{"formula": "Pd2SiGe5P4", "sg": "P1, No. 1", "xc": "HSE06", "mixing energy relative to PdSi3P2 and PdGe3P2 in the P1 structure [meV/atom]": 16.78}